DFT results

amorphous mixed oxide of indium, gallium and zinc in the atomic proportions 2:1:3, In atom (bonded to 6 O; 3.88 Å from the defect) at an O vacancy holding two H (charge +2; as one H on metal and a hydroxyl; the missing O was bonded to 1 In and 3 Zn; nearest metals Zn at 1.7 Å, Zn at 2.2 Å, Zn at 2.2 Å, In at 2.5 Å and Zn at 3.0 Å)
functional: r2SCAN
remark: such values missed their lab check, which had only other elements; a learned potential made the glass
¹¹⁵In NQCC (C_Q): 294 MHz
asymmetry parameter η of the electric field gradient tensor: 0.67

amorphous mixed oxide of indium, gallium and zinc in the atomic proportions 4:1:1, O atom (bonded to 3 In and 1 Zn; 3.62 Å from the defect) at an O vacancy holding two H (charge +2; as one H on metal and a hydroxyl; the missing O was bonded to 3 In and 1 Zn; nearest metals Zn at 1.9 Å, In at 2.1 Å, In at 2.2 Å, In at 2.4 Å and In at 3.6 Å)
functional: r2SCAN
remark: such values missed their lab check; a learned potential made the glass
C_Q (e²qQ/h) of ¹⁷O: -2.67 MHz
asymmetry parameter η of the electric field gradient tensor: 0.76